At the hybrid DFT (HSE06) level, Cs4BeAsP in R3m shows a computed VBM–CBM gap of 1.56 eV.